DFT-PBEsol gives NaCl-type barium sulfide (+2% [110] uniaxial strain, lateral dimensions fixed) a lowest optical-branch frequency at the BZ center (negative for an imaginary mode) of 134.2 cm^-1.